Simulation summary

| Crystal | Symmetry | System | Method | Remark | Result |
|---|---|---|---|---|---|
| α-cristobalite SiO2(101) surface with 4.9 single silanol groups per nm² | - | gain peak (mostly the O-H stretch of hydrogen-bonded OH bonded to Si) in the infrared difference spectrum (after less before, reacting groups only, field normal to the surface, 20 cm-1 line width) of the step Zn-O-H* + Hf(NMe2)4 → Zn-O-Hf(NMe2)3* + HNMe2 (earlier: ZnMe2 binds at O-H and loses Me as CH4, then H2O replaces the grafted group's Me with OH, releasing CH4), 1.6 nm² surface cell | r²SCAN+rVV10 | such values missed their lab check in r2SCAN+rVV10; the product may have lower forms | harmonic wavenumber 2831 cm-1 |
| bare ruthenium (0001) substrate | - | band of the symmetric C-H stretch of CH3 bonded to C (2 modes per cell) at the reacting site before the step ZnEt* → Zn* + Et* (earlier: ZnEt2 dissociates at its bond to Et), 1.0 nm² surface cell | PBEsol | such values missed their lab check in r2SCAN+rVV10 | harmonic wavenumber (intensity-weighted mean) 2922 cm-1 |
| hydroxylated monoclinic HfO2(-111), with 2.3 terminal OH and 2.3 bridging OH per nm² | - | band of the C-H stretch of CH3 bonded to Al and Hf (the lower in wavenumber of 2 such; one mode per cell) at the reacting site after the step O-H* + AlMe3 → O-AlMe2* + CH4, 1.3 nm² cell | r²SCAN+rVV10 | such values missed their lab check in r2SCAN+rVV10; the product may have lower forms | harmonic wavenumber 2936 cm-1; anharmonic wavenumber (Morse estimate) 2807 cm-1; harmonic wavenumber with D in place of H 2126 cm-1 |
| H-passivated Si(100)-2×1 surface made up of H–Si–Si–H dimers | - | band of the symmetric B-H stretch of BH2 bonded to B (one mode per cell) at the reacting site after the step Si-H* + B2H6 → Si-B2H5* + H2, 1.2 nm² surface cell | r²SCAN+rVV10 | the product may have lower forms | harmonic wavenumber 2578 cm-1; anharmonic wavenumber (Morse estimate) 2478 cm-1; harmonic wavenumber with D in place of H 1866 cm-1 |
| corundum (Al2O3) | - | complex of N replacing O and Mg replacing Al (NO–MgAl), charge +2, C1 symmetry, local vibrational mode: the only one | PBEsol at r²SCAN's lattice | its lab check passed, but had no case like this; may lie within the host's longitudinal optical band | harmonic wavenumber 903 cm-1 |
| bare molybdenum (110) substrate | - | band of the symmetric stretch of H bonded to B and Mo (mixed with the antisymmetric stretch of H bonded to B and Mo; the highest in wavenumber of 3 such; one mode per cell) at the reacting site after the step BH3 → BH2* + H*, 1.1 nm² surface cell | r²SCAN+rVV10 | such values missed their lab check in r2SCAN+rVV10; the product may have lower forms | harmonic wavenumber 2300 cm-1; harmonic wavenumber with D in place of H 1727 cm-1 |
| amorphous InGaZnO4 with 6.9 OH per nm² | - | band of the bend of OH bonded to Ga (the lower in wavenumber of 2 such; one mode per cell) at the reacting site after the step O-ZrCl3* + H2O → O-ZrCl2(OH)* + HCl (earlier: ZrCl4 binds at O-H and loses Cl as HCl), 1.2 nm² cell | rev-vdW-DF2 | such values missed their lab check in r2SCAN+rVV10; one small patch, and a learned potential made the glass; other bonds also changed, which the equation doesn't show; the product may have lower forms | harmonic wavenumber 817 cm-1 |
| 2H-MoS2 | P63/mmc | N on S's site next to Nb on Mo's site, 2H polytype, at the measured lattice, charge -1, Cs symmetry, local vibrational mode: the highest of 4 | PBEsol | - | harmonic wavenumber 587 cm-1 |
| wurtzite GaN | P6_3mc, No. 186 | complex of a Ga interstitial and B replacing Ga (Ga_i–B_Ga), charge 0, Cs symmetry, local vibrational mode: the 3rd highest of 4, in a phonon gap | RPBE at r²SCAN's lattice | its lab check passed, but had no case like this | harmonic wavenumber 416 cm-1 |
| zinc-blende SiC | - | complex of H in an interstitial position and N replacing C (H_i–N_C), 3C polytype, charge 0, C2v symmetry, local vibrational mode: the 2nd highest of 4 | PBEsol at r²SCAN's lattice | - | harmonic wavenumber 1409 cm-1 |
| diamond-cubic Ge | - | complex of O in an interstitial position and a N substitutional (O_i–N_Ge), at the measured lattice, charge 0, C1 symmetry, local vibrational mode: the 3rd highest of 4 | r2SCAN | the cell may be too small | harmonic wavenumber 539 cm-1; harmonic wavenumber (64-site cell, one k-point) 524 cm-1; harmonic wavenumber (¹⁵N in place of ¹⁴N at the defect's N) 522 cm-1 |
| pristine β-Si3N4(0001) | - | band of the N-C stretch of CH3 bonded to N (mixed with the C-C stretch of CH3 bonded to C; the lower in wavenumber of 2 such; one mode per cell) at the reacting site after the step Hf(NEtMe)4 → Hf(NEtMe)3* + NEtMe*, 1.5 nm² surface cell | r²SCAN+rVV10 | such values missed their lab check in r2SCAN+rVV10; the product may have lower forms | harmonic wavenumber 989 cm-1 |